1. Se5Sn6Te (P-3m1, no. 164): GGA-PBEsol volume 27.1 Å³/atom
2. HfMoSe10Ti3 (P3m1, no. 156): rev-vdW-DF2 volume 21.7 Å³/atom
3. Ni5V (Cmmm, no. 65), -1.5% uniaxial strain along [001]: MEAM (force field) (remark: doubtful: it relaxed to a cell whose proportions differ from the given one's by over 8%) volume 11.5 Å³/atom
4. AlCo8Fe4Si3 (Pm-3m, no. 221), +1.5% biaxial strain in the (001) plane: GGA-PBEsol volume 10.9 Å³/atom